{"compound": "ferroelectric orthorhombic ZrO₂", "system": "-2.4% equibiaxial strain in (100)", "method": "PBE", "electron effective mass [m₀]": 1.19}
{"compound": "W₂Mo₂S₇Se", "space_group": "#156", "system": "(0001) plane strained biaxially by +2%, remaining dimensions unchanged", "method": "LDA", "remark": "doubtful: the gap is so narrow that the bands may be inverted", "electron effective mass [m₀]": 0.61}
{"compound": "MgO", "space_group": "Fm-3m", "method": "r2SCAN", "electron effective mass [m₀]": 0.35}
{"compound": "CsTlF₃", "space_group": "#225", "method": "GLLB-SC", "electron effective mass [m₀]": 0.77}
{"compound": "InGa₃Al₂N₆", "space_group": "#8", "system": "uniaxially strained by +2% along [010], zero transverse strain", "method": "RPBE", "electron effective mass [m₀]": 0.19}
{"compound": "NbS₂Cl₂", "space_group": "#12", "system": "uniaxial strain ∥ [100]: -1.6%", "method": "GLLB-SC", "electron effective mass [m₀]": 2.17}
{"compound": "CdSeMoO6", "system": "sheet, +1.5% biaxial strain in its plane", "method": "rSCAN", "remark": "doubtful", "electron effective mass [m₀]": 3.15}
{"compound": "Pb₂SnTiO₆", "space_group": "#123", "method": "PBEsol", "remark": "doubtful: the differences between the cells may be largely numerical noise or rounding", "electron effective mass [m₀]": 0.72}
{"compound": "In₂SeS", "system": "two-dimensional crystal", "method": "LDA", "electron effective mass [m₀]": 0.20}
{"compound": "Cd₅S₂Se₂Te", "space_group": "#119", "method": "PBEsol+D3", "electron effective mass [m₀]": 0.08}
{"compound": "cubic perovskite CsCdF3", "space_group": "Pm-3m", "method": "r2SCAN", "electron effective mass [m₀]": 0.42}
{"compound": "Ga₂TeSe", "space_group": "#164", "method": "r²SCAN+D3(BJ)", "electron effective mass [m₀]": 0.33}